First-principles data

Ba4O3Te in Pm-3m by PBEsol → B_0 49 GPa
SrAg2P4 in I4/mmm by mBEEF (remark: doubtful: it includes the strain energy of another functional's geometry) → formation energy -0.23 eV/atom
BaPtSn in P-6m2 by HSE06 → average volume per atom 29.9 A^3/atom
SeTaTe3Zr in P3m1, -0.5% biaxial strain parallel to (0001) by vdW-DF3-opt2 → density of states N(E) averaged over approximately E_F ± 0.2 eV 0.530 states/eV per atom, E_strained − E_unstrained 0.465 meV per atom, average in-plane stress (tensile positive) -0.484 GPa
H6OsSr2 in Fm-3m by LDA → formation energy -0.74 eV/atom
Nb2Rh in I4/mcm by r2SCAN → D_calc 9.354 g/cm3, average distance from each atom to its closest neighbor 2.676 Å, a 6.258 Å, length of lattice vector c 5.235 Å, ⟨d_NN⟩ (Rh site, 10-fold coordination) 2.687 Å
C5MoSi3W in R3m by PET-OMat-S (machine-learned potential) → formation energy 0.18 eV/atom
H2TeTi in R-3m by r2SCAN+rVV10 → average volume per atom 12.9 A^3/atom
C6GeSi5 in P-4m2 by PET-OMat-S (machine-learned potential) → formation energy -0.15 eV/atom
MgCd2ZnS4 in R3m by MACE-MPA-0 (machine-learned potential) → lowest optical phonon frequency at Γ (imaginary shown as negative) 32.96 cm-1
As2AuTi6 in P-62m by r2SCAN → D_calc 7.068 g/cm3, average distance from each atom to its closest neighbor 2.632 Å, a 7.027 Å, length of lattice vector c 3.483 Å, ⟨d_NN⟩ (Au site, 6-fold coordination) 2.565 Å
BiC2O3 in C2/m, (100)-plane biaxial strain: -2.4%, cell clamped out of plane by r2SCAN+D3(BJ) (remark: without LO-TO splitting) → highest Γ-point phonon frequency 1840 cm-1
S6Si2Ti in P-31m by PBEsol → average volume per atom 16.9 A^3/atom
Mo5Ti in P-1 by PBEsol → density of states N(E) averaged over approximately E_F ± 0.4 eV 0.587 states/eV per atom
Cu2InAlO4 in C2/m by PET-OMAD-S (machine-learned potential) → B_0 152 GPa
V2MoRe in F-43m by vdW-DF-cx (remark: doubtful: it includes the strain energy of another functional's geometry) → formation energy -0.24 eV/atom